First-principles data

| Crystal | Space group | Functional | Density [g/cm³] | Mean distance to the nearest neighbour [Å] | Lattice constant a [Å] | Lattice constant c [Å] | Mean distance from the B site to its 4 nearest neighbours [Å] |
|---|---|---|---|---|---|---|---|
| BAlSb₂ | P3m1 | DFT (PBEsol) | 5.033 | 2.403 | 4.000 | 20.09 | 2.373 |